Simulation summary

ωB97M(2)//PBE0-D3(BJ) run on gas-phase reaction CrO2Et2 → CrO2Et + Et finished: bond dissociation enthalpy at 298 K = 226.1 kJ/mol
B2GP-PLYP-D3(BJ)//ωB97X-D3(BJ) run on gas-phase dissociative ionization e⁻ + Si(OMe)3(OPh) → Si(OMe)3⁺ + OPh + 2 e⁻ (remark: not checked against measurements; spin-contaminated) finished: 0 K thermochemical threshold energy = 10.72 eV
PBEsol ΔSCF on HSE06 geometries run on SiO₂/Si(001) (model 2), Si atom (bonded to 2 O at 1.61 to 1.63 Å and 2 Si at 2.32 to 2.35 Å; 2.3 Å from the defect's centre; 1.3 Å into the Si from the interface) at a regular Si-Si bond with added H (charge 0; spin moment 1 μB; 1.8 Å into the Si from the interface) in a stack (remark: atoms' shifts narrowly missed their lab check; one small model of the interface; atoms move off their sites; the passivant doesn't stay bonded at the defect; the named bond stays whole, and another breaks; the frozen core made Si's shifts 12% too large in test molecules) finished: silicon 2p chemical shift excluding final-state screening, referred to the average photoemission line inside the Si without the defect = 0.73 eV, contribution of final-state effects to ΔEB(Si 2p), measured from the mean EB inside the Si without the defect = 0.64 eV
DFT-PBEsol run on Zr at the (10-11)[1-210] symmetric tilt grain boundary of hcp Ru, solute concentration at the boundary of 1 atom/0.66 nm² (remark: only its sign in r2SCAN was checked against measurements) finished: Rice-Wang strengthening energy per solute atom (positive = strengthening, negative = embrittling), solute in its most stable site on either fracture surface = -1.08 eV
ωB97X-D3(BJ) run on gaseous WCl2Br, name: bromodichlorotungsten finished: zero point energy (ZPE) = 0.085 eV
DFT (r2SCAN) run on Rh in Fm-3m, vanadium (V, which isn't a vacancy) on Rh's site next to a vacancy of Rh, in the lowest form on its migration path (remark: a rival form or path lies close; the same calculation in PBEsol missed its lab check) finished: trace of the relaxation volume tensor = -5.8 Å³
B2GP-PLYP-D3(BJ)//ωB97X-D3(BJ) run on reaction MoBr₅(g) + e⁻ → MoBr₄⁻(g) + Br(g) (remark: not checked against measurements) finished: 0 K thermochemical threshold energy = -1.11 eV
HSE06-D3(BJ)//r²SCAN+rVV10 run on hydrogen-terminated Ge(110) surface, reaction SiHCl3(g) + H* → SiHCl2* + HCl(g) (exchange with a surface group; the two bonds swap partners) at a surface Ge atom, A = 1.36 nm² per surface cell (remark: not checked against measurements) finished: activation barrier from the adsorbed state = 2.18 eV, TS energy vs. separated reactants = 1.79 eV, Eb,rev referenced to the adsorbed products = 1.65 eV, maximum uphill energy along the full pathway through desorption, from any state to any later one = 2.18 eV
RPBE run on Mg solute atom in the [001]-tilt Σ5 (210) symmetric grain boundary of bcc Mo, solute concentration at the boundary of 1 atom/0.89 nm² (remark: only its sign in r2SCAN was checked against measurements) finished: Rice-Wang strengthening energy per solute atom (positive = strengthening, negative = embrittling), solute in its most stable site on either fracture surface = -1.51 eV
PBE0-D3(BJ) run on gas-phase reaction Zr(allyl)(NMe2)3 → Zr(NMe2)3 + allyl finished: shortest Zr-C distance to the leaving group in the reactant geometry = 2.448 Å, longest Zr-C bond length to the leaving ligand in the reactant = 2.528 Å, total WMBO to the leaving ligand = 0.96, q_Bader(leaving ligand) in the reactant = -0.56 e, electronic bond dissociation energy without fragment relaxation = 334 kJ/mol
PBEsol ΔSCF on r²SCAN geometries run on monoclinic HfO₂ in No. 14, vacancy–vacancy defect pair (V_O–V_O), charge -2, on the O site with 4 Hf at 2.14 to 2.25 Å, atom: O with 3 Hf at 2.00 to 2.33 Å, 4.0 Å from the defect (remark: such values missed their lab check; the ground state's spin is unsure) finished: O 1s core-level shift relative to the same site in the perfect crystal = -0.65 eV, ΔEB(O 1s) relative to the perfect-crystal O site average = -0.89 eV
PBEsol on rescaled r²SCAN geometries run on IrAl in No. 221, neutral Al monovacancy, μ_Al taken from the elemental phase (remark: not checked against measurements; the real crystal is probably full of vacancies, unlike this ideal one) finished: E_f = 1.6 eV
a mean-field microkinetic model on r²SCAN+rVV10//rev-vdW-DF2 (worse than guessing on published processes) run on thermal ALD of WSi2 on Si-terminated tetragonal WSi2(112) from W(C6H6)2, then SiH2Cl2, doses: 10 Pa for 2 s then 100 Pa for 10 s, with 5 s purges (remark: this model missed its lab check; the model has no sink for the precursor's carbon, so any that stays limits growth; some by-products' volatility is assumed; saturation is unsure, as dense layers rebuild the surface; no growth of WSi2, with solid SiC favoured; that may be false, as this functional puts deposition too far uphill; not yet steady) finished: net areal density of Si atoms added per cycle at 400 °C = 0.011 atoms/nm², net areal density of W atoms added per cycle at 400 °C = 0.0054 atoms/nm²
HSE06 on r²SCAN geometries run on interstitial Mo in amorphous Al₂O₃, total charge +3, sample mean over the set of cells (remark: not checked against measurements; a learned potential made the glass; a lower path may be missing) finished: barrier to diffuse 10 Å from its lowest-energy site = 4.83 eV
r²SCAN+rVV10 run on monoclinic (P21/c) Hf0.5Zr0.5O2 with Ge on 6.25% of the cation sites and uncompensated vacancies on 1.56% of the O sites, stress-free, one quasi-random Hf15Zr15Ge2O63 cell (remark: not checked against measurements) finished: short lattice constant of the pseudocubic cell = 5.101 Å, bpc (apc ≤ bpc ≤ cpc) = 5.186 Å, longest pseudocubic axis = 5.296 Å
DFT-PBEsol run on ScNi in No. 221, DFT-r2SCAN optimised crystal structure finished: ballistic-limit conductance per cross-sectional area, current crossing the (001) plane = 0.928 ×10¹⁵ S/m², ballistic-limit conductance per cross-sectional area, current crossing the (110) plane = 1.04 ×10¹⁵ S/m², ballistic-limit conductance per cross-sectional area, current crossing the (111) plane = 1.09 ×10¹⁵ S/m²
DFT (r2SCAN) run on W2N (fcc metal with ordered N in half of its octahedral holes)(001) / bcc W(110) junction, bottom-up sequence, lattice matching 3:8 (surface cells), largest strain 2.3%, in-plane rotation of close-packed rows 8° per successive crystal (remark: an idealized interface; a lower structure may exist) finished: areal net Bader charge density of the lower W₂N slab = -0.4 e/nm², net Bader charge per unit area of the upper W = 0.4 e/nm²
hybrid DFT (HSE06) run on 4H-SiC in P63mc, Te on C's site, 4H polytype, quasi-cubic (k) C site, charge +2 (remark: from a small supercell, whose images affect the defect strongly) finished: Te–Si interatomic distance (3 closest Si neighbours) = 2.32 Å, Te–Si stretching force constant for the 3 nearest Si neighbors = 16.4 eV/Å², 4th shortest Te–Si interatomic distance = 2.36 Å, spring constant along the line from tellurium to the 4th closest silicon atom = 13.1 eV/Å²
r²SCAN ΔSCF on HSE06 geometries run on Si(001)–HfO₂ interface, O atom (bonded to 2 Si at 1.59 to 1.67 Å with an angle of 144°; 1.6 Å from the defect's centre; 0.2 Å into the Si from the interface) at a Si dangling bond (backed by two Si and one O) (charge +1; 1.1 Å into the Si from the interface) in a stack (remark: atoms' shifts narrowly missed their lab check; one small model of the interface) finished: O 1s core-level shift (CLS) referenced to the same atom in the defect-free cell = 0.55 eV
DD-r²SCAN run on α-quartz SiO2 in P3221, Tc on Si's site, in its lowest form at each charge (remark: the spin is unsure; the supercell may bias an open shell's anisotropy; not checked against measurements) finished: lowest principal value of the force dipole tensor at defect charge q = 0 (positive when it dilates the crystal) = 0.7 eV, second-largest principal component of the elastic dipole tensor for charge state 0 (positive if the defect expands the lattice) = 2.2 eV, highest principal component of the elastic dipole tensor, P_max (charge state 0, positive for expansion of the host) = 5.3 eV
LC-ωPBE-D3(BJ)/SMD//B3LYP-D4 with no outer waters run on aqueous complexation reaction [In(H₂O)₆]³⁺ + CO₃²⁻ = [In(HCO₃)(OH)(H₂O)₄]⁺ + H₂O, ligand, in any protonation state: carbonate (remark: the same calculation in ωB97M-V/SMD missed its lab check; the method's mean absolute error on like measurements is 8.8 log units) finished: binding constant expressed as log10 K at 25 °C = 26.7
ωB97M-V//ωB97X-D3(BJ) run on gaseous CoF(NH2), name: amidofluorocobalt finished: multiplicity of the most stable spin state = 4
DFT (r2SCAN) run on amorphous 10:1:1 indium-gallium-zinc oxide, O atom (bonded to 2 In, 1 Ga and 1 Zn; to 2 In and 1 Ga without the defect; 2.51 Å from the defect) at an O vacancy holding two H (charge +2; as one H on metal and a hydroxyl; the missing O was bonded to 2 In, 1 Ga and 1 Zn; nearest metals In at 2.1 Å, Zn at 2.2 Å, In at 2.2 Å, Ga at 2.4 Å and Ga at 3.7 Å) (remark: such values missed their lab check; a learned potential made the glass) finished: NQCC C_Q for ¹⁷O = -3.03 MHz, electric field gradient asymmetry parameter = 0.66
harmonic transition-state theory on r²SCAN+rVV10//rev-vdW-DF2 run on Al(CH₃)Cl* → Al(CH₃)* + Cl* on Al/Sc-terminated Al₃Sc(111) (remark: the same calculation in rev-vdW-DF2 missed its lab check on barriers) finished: log10(k1/s⁻¹), forward step, T = 200 °C = 10.9, log10(k1/s⁻¹), forward step, T = 300 °C = 11.2, log10(k1/s⁻¹), forward step, T = 400 °C = 11.5, log10(k_rev/s⁻¹) at 300 °C, per site at unit coverages = 10.8
RPBE run on F-doped asymmetric Σ75 (3 -4 0)/(2 -11 10) grain boundary (52.2°) in CsCl-type RuAl, lowest configuration found in the search, areal density 3.0 solute atoms/nm² (remark: not checked against measurements; the solute changed the boundary's structure) finished: average segregation energy per solute atom relative to the most stable site in bulk RuAl (negative if bound) = -3.72 eV
ωB97M-V//ωB97X-D3(BJ) run on gaseous EtCOOH, name: propionic acid finished: vertical ionization energy = 10.64 eV, adiabatic ionisation potential (AIP) = 10.25 eV
r²SCAN + harmonic transition-state theory run on Si DB with Si_2O backbonding near the interface of HfO₂/SiO₂/Si(001), 0.5 Å into the Si from interface 4, the lower (001) face of Si against SiO2, total charge 0, reaction: Si-H + H2O → Si-OH + H2 (remark: one path at one site in one model; more than one step, with one saddle converged; the products have a lower arrangement; only H's modes are counted; no tunnelling; not checked against measurements) finished: H/D KIE for the reverse step at 125 °C = 2.2, H/D KIE for the reverse step at 400 °C = 2.0
PBE0-D3(BJ)//ωB97X-D3(BJ) run on gas-phase dissociative electron attachment e⁻ + PtMe2(cod) → PtMe(cod)⁻ (rearranged) + CH3, cod: 1,5-cyclooctadiene (remark: not checked against measurements) finished: 0 K thermochemical threshold energy = 1.85 eV
r²SCAN+rVV10 run on wurtzite-structure GaN containing 6.25 at.% zinc and 2.08 at.% molybdenum relative to total cations, no applied stress, one SQS realization with cell contents Ga₄₄Zn₃MoN₄₈ (remark: not checked against measurements) finished: unit-cell dimension a = 3.188 Å, c-axis lattice constant = 5.183 Å
harmonic transition-state theory on r²SCAN+rVV10//rev-vdW-DF2 run on Si₃H₈* → SiH₃SiHSiH₃* + H* on Co/Si-terminated CoSi₂(110) (remark: the same calculation in rev-vdW-DF2 missed its lab check on barriers; an adsorbate has partly split; a lower path, on which other bonds change too, may exist; it probably has a faster way to split; only an estimate, as no saddle converged; a reactant or product has no intact minimum) finished: log10(k_rev/s⁻¹) at 300 °C, per site at unit coverages = -11.5
optB88-vdW//r²SCAN+rVV10 run on silicon (100) surface, 2×1 dimer reconstruction, with one hydrogen atom on each dimer atom, reaction Si-H* + RuCpEt(CO)2 → Si-RuEt(CO)2* + CpH (RuCpEt(CO)2 = dicarbonyl(cyclopentadienyl)(ethyl)ruthenium), A = 1.18 nm² per cell (remark: not checked against measurements) finished: energy of the adsorbed products relative to the separated reactants = 0.38 eV, overall reaction energy, separated reactants to separated products = 1.10 eV, by-product desorption energy = 0.72 eV
r²SCAN+rVV10 run on GaMe3 adsorbed on amorphous Si3N4 with 4.3 NH2 and 4.3 NH per nm², coverage 0.86 per nm², intact (remark: one small patch, and a learned potential made the glass; the surface is metastable, as it has a lower form) finished: energy cost of deforming the surface to its adsorbed geometry = 0.22 eV, E(adsorbate in adsorbed geometry) − E(relaxed free adsorbate) = 0.37 eV, ΔE_int of the deformed adsorbate and slab = -1.85 eV, ΔEc,nl on adsorption (nonlocal dispersion term) = -0.40 eV